DFT results

Q: What does r2SCAN give for tetragonal Fe5Al4 in No. 139?
A: The bulk modulus B0 is 137 GPa.

Q: What does r2SCAN give for TiMnIr2 in Fm-3m?
A: The D_calc is 13.97 g cm⁻³, the crystal binding energy relative to isolated atoms is 6.30 eV/atom and the total DOS at the Fermi energy is 0.119 per eV per atom.

Task: estimate the r2SCAN+rVV10 result for orthorhombic magnesium difluoride in No. 62.
Answer: D_calc 3.09 g cm⁻³, E_hull (compound itself excluded from the hull) 106 meV per atom and crystal binding energy relative to isolated atoms 4.96 eV/atom
In experiments on MgF2 (P42/mnm), the density is 3.18 g/cm³ (Irtran-1) and the cohesive energy is 336.82 kcal/mol (single crystal, atomization enthalpy at 298.15 K).

Task: estimate the r2SCAN result for a (110) slab of tetragonal AlTiN2 in No. 123.
Answer: γ_surf 1.42 J/m2

Q: What does HSE06 give for mullite-type Bi2Al4O9?
A: The theoretical E_gap is 4.19 eV.

Q: What does r2SCAN give for tetragonal KCa2Au4 in No. 139?
A: The D_calc is 8.73 g cm⁻³, the crystal binding energy relative to isolated atoms is 3.30 eV/atom and the total DOS at the Fermi energy is 0.34 per eV per atom.

Q: What does HSE06 give for BaLu2Se4 in Pnma?
A: The theoretical Eg^dir is 2.08 eV and the theoretical electronic band gap Eg with SOC included is 1.96 eV.

Q: What does r2SCAN give for orthorhombic CaLaNi4Si4 in No. 65?
A: The bulk modulus B0 is 115 GPa.

Q: What does r2SCAN+rVV10, with faces that a learned potential relaxed and DFT didn't give for tetragonal KGaSiTe4 in No. 125?
A: The 5 nm particle formation energy from slabs optimized with a machine learning potential rather than DFT is -0.438 eV/atom.

Task: estimate the r2SCAN result for rhombohedral Ni4In3SnO12 in No. 146.
Answer: maximum magnetic moment on an individual atom 1.48 μ_B, volume magnetization μ0M 0.00 T and energy change from FM to the most stable non-FM ordering -5 meV per magnetic atom

Q: What does an estimate of Ce³⁺'s light (r2SCAN+U ΔSCF and a learned potential's force constants, scaled to measurement) give for orthorhombic CsBaH3 in No. 62?
A: The estimated Eem (Ce³⁺, 5d→4f) is 2.12 eV.

Task: estimate the r2SCAN result for rhombohedral Ir2Pt3 in No. 166.
Answer: bulk modulus B0 306 GPa